lanthanum ruthenium germanide LaRu4Ge6 [No. 121] by r2SCAN -> absorption cross section per unit volume of a small sphere in water from 400 to 700 nm 7.6 μm²/μm³, absorption cross section per unit volume of a small sphere in water from 700 to 1350 nm 3.5 μm²/μm³
BaIr2Al5 [Immm] by r2SCAN -> absorption cross section per unit volume of a small sphere in water from 400 to 700 nm 25 μm²/μm³, absorption cross section per unit volume of a small sphere in water from 700 to 1350 nm 6.8 μm²/μm³
palladium indium antimonide Pd2InSb [No. 187] by r2SCAN -> absorption cross section per unit volume of a small sphere in water from 400 to 700 nm 17 μm²/μm³, absorption cross section per unit volume of a small sphere in water from 700 to 1350 nm 5.7 μm²/μm³
tungsten rhodium boride W2Rh3B5 [No. 44] by r2SCAN -> absorption cross section per unit volume of a small sphere in water from 400 to 700 nm 12 μm²/μm³, absorption cross section per unit volume of a small sphere in water from 700 to 1350 nm 4.3 μm²/μm³
intermetallic CoNiZnGa [No. 216] by r2SCAN -> absorption cross section per unit volume of a small sphere in water from 400 to 700 nm 22 μm²/μm³, absorption cross section per unit volume of a small sphere in water from 700 to 1350 nm 5.3 μm²/μm³
intermetallic Ba2AgZn [No. 38] by r2SCAN -> absorption cross section per unit volume of a small sphere in water from 400 to 700 nm 42 μm²/μm³, absorption cross section per unit volume of a small sphere in water from 700 to 1350 nm 5.9 μm²/μm³
intermetallic CoPt6Zn [No. 123] by r2SCAN -> absorption cross section per unit volume of a small sphere in water from 400 to 700 nm 12 μm²/μm³, absorption cross section per unit volume of a small sphere in water from 700 to 1350 nm 2.9 μm²/μm³
intermetallic La2PdZn3 [No. 69] by r2SCAN -> absorption cross section per unit volume of a small sphere in water from 400 to 700 nm 29 μm²/μm³, absorption cross section per unit volume of a small sphere in water from 700 to 1350 nm 3.8 μm²/μm³
Y4As2PTe [No. 10] by r2SCAN+rVV10 -> absorption cross section per unit volume of a small sphere in water from 400 to 700 nm 9.9 μm²/μm³, absorption cross section per unit volume of a small sphere in water from 700 to 1350 nm 11 μm²/μm³
Ti3Mo2Pd [P4/mmm] by r2SCAN -> absorption cross section per unit volume of a small sphere in water from 400 to 700 nm 13 μm²/μm³, absorption cross section per unit volume of a small sphere in water from 700 to 1350 nm 3.7 μm²/μm³
barium gold phosphide Ba3AuP [No. 11] by r2SCAN+rVV10 -> absorption cross section per unit volume of a small sphere in water from 400 to 700 nm 23 μm²/μm³, absorption cross section per unit volume of a small sphere in water from 700 to 1350 nm 13 μm²/μm³
lanthanum platinum germanide La3Pt4Ge4 [No. 71] by r2SCAN -> absorption cross section per unit volume of a small sphere in water from 400 to 700 nm 17 μm²/μm³, absorption cross section per unit volume of a small sphere in water from 700 to 1350 nm 8.8 μm²/μm³
Y2RhZn [Amm2] by r2SCAN -> absorption cross section per unit volume of a small sphere in water from 400 to 700 nm 20 μm²/μm³, absorption cross section per unit volume of a small sphere in water from 700 to 1350 nm 5.2 μm²/μm³
Ir3Te4S2 [No. 12] by r2SCAN -> absorption cross section per unit volume of a small sphere in water from 400 to 700 nm 8.3 μm²/μm³, absorption cross section per unit volume of a small sphere in water from 700 to 1350 nm 3.2 μm²/μm³
LaIrGeSi [No. 63] by r2SCAN -> absorption cross section per unit volume of a small sphere in water from 400 to 700 nm 18 μm²/μm³, absorption cross section per unit volume of a small sphere in water from 700 to 1350 nm 8.0 μm²/μm³
lanthanum ruthenium telluride La3RuTe2 [No. 139] by r2SCAN+rVV10 -> absorption cross section per unit volume of a small sphere in water from 400 to 700 nm 7.4 μm²/μm³, absorption cross section per unit volume of a small sphere in water from 700 to 1350 nm 9.8 μm²/μm³
Mn3Ge [Pmmn] by r2SCAN -> absorption cross section per unit volume of a small sphere in water from 400 to 700 nm 13 μm²/μm³, absorption cross section per unit volume of a small sphere in water from 700 to 1350 nm 5.0 μm²/μm³
MgPtAu [Cmcm] by r2SCAN -> absorption cross section per unit volume of a small sphere in water from 400 to 700 nm 19 μm²/μm³, absorption cross section per unit volume of a small sphere in water from 700 to 1350 nm 5.0 μm²/μm³
In4AsSe3 [No. 139] by r2SCAN+rVV10 -> absorption cross section per unit volume of a small sphere in water from 400 to 700 nm 12 μm²/μm³, absorption cross section per unit volume of a small sphere in water from 700 to 1350 nm 16 μm²/μm³
barium palladium phosphide Ba3Pd2P3 [No. 63] by r2SCAN+rVV10 -> absorption cross section per unit volume of a small sphere in water from 400 to 700 nm 13 μm²/μm³, absorption cross section per unit volume of a small sphere in water from 700 to 1350 nm 5.9 μm²/μm³
intermetallic YMg11Zn [No. 12] by r2SCAN -> absorption cross section per unit volume of a small sphere in water from 400 to 700 nm 8.8 μm²/μm³, absorption cross section per unit volume of a small sphere in water from 700 to 1350 nm 2.6 μm²/μm³
calcium copper zinc germanide CaCuZnGe2 [No. 119] by r2SCAN -> absorption cross section per unit volume of a small sphere in water from 400 to 700 nm 11 μm²/μm³, absorption cross section per unit volume of a small sphere in water from 700 to 1350 nm 9.0 μm²/μm³
intermetallic La3Pd4Au2 [No. 12] by r2SCAN -> absorption cross section per unit volume of a small sphere in water from 400 to 700 nm 15 μm²/μm³, absorption cross section per unit volume of a small sphere in water from 700 to 1350 nm 7.6 μm²/μm³
silver nickel selenide AgNiSe2 [No. 166] by r2SCAN -> absorption cross section per unit volume of a small sphere in water from 400 to 700 nm 26 μm²/μm³, absorption cross section per unit volume of a small sphere in water from 700 to 1350 nm 7.7 μm²/μm³